monoclinic HfO2 (P21/c), F on O's site next to interstitial F, charge -1, spin 1/2, on the O site with 3 Hf at a mean 2.08 Å, about C1 symmetry, nucleus: Hf with 7 O at 2.07 to 2.30 Å, 3.27 Å from the atom with the most spin
functional: DD-PBE0 on HSE06 geometries
remark: hardly checked against measurements for such a metal; the orbital term is left out, and may be large; the isotropic part lacks core polarization
A_iso(¹⁷⁷Hf): -14.7 MHz
¹⁷⁷Hf anisotropic hyperfine parameter b (A∥ = a + 2b): 5.28 MHz